Simulation summary

diamond cubic Si [Fd3̄m, #227], Al-Al pair (Al_Si–Al_Si), charge -1, spin 1/2, about D3d symmetry, nucleus: Si with 4 Si at 2.35 to 2.36 Å, 3.74 Å from the atom with the most spin, mean of 6 alike by HSE06 (remark: the isotropic part lacks core polarization) => smallest-magnitude principal value of the ²⁹Si hyperfine tensor -12.9 MHz, median-magnitude eigenvalue of A(²⁹Si) -13.5 MHz, largest-magnitude principal component of A(²⁹Si) -23.5 MHz
4H-SiC [P63mc], vacancy of Si next to interstitial H, 4H polytype, charge -2, spin 1/2, on the quasi-cubic site of Si, about C1 symmetry, nucleus: Si with 4 C at 1.83 to 1.90 Å, 1.83 Å from the atom with the most spin, the lower in isotropic coupling's size of 2 such by HSE06 (remark: the isotropic part lacks core polarization) => smallest-magnitude principal value of the ²⁹Si hyperfine tensor 30.8 MHz, median-magnitude eigenvalue of A(²⁹Si) 31.4 MHz, largest-magnitude principal component of A(²⁹Si) 33.7 MHz
quartz (SiO₂) [P3₂21, #154], Al-N pair (Al_Si–N_O), charge +1, spin 1/2, about C1 symmetry, nucleus: Si with 3 O at 1.59 to 1.63 Å and 1 N at 1.82 Å, 1.82 Å from the atom with the most spin by HSE06 (remark: the isotropic part lacks core polarization) => smallest-magnitude principal value of the ²⁹Si hyperfine tensor 17.7 MHz, median-magnitude eigenvalue of A(²⁹Si) 20.6 MHz, largest-magnitude principal component of A(²⁹Si) 21.6 MHz
beta-Si₃N₄, P-O pair (P_Si–Oᵢ), charge 0, spin 1/2, about Cs symmetry, nucleus: Si with 4 N at 1.72 to 1.73 Å, 1.72 Å from the atom with the most spin, mean of 2 alike by HSE06 (remark: the isotropic part lacks core polarization) => smallest-magnitude principal value of the ²⁹Si hyperfine tensor 31.0 MHz, median-magnitude eigenvalue of A(²⁹Si) 32.1 MHz, largest-magnitude principal component of A(²⁹Si) 33.6 MHz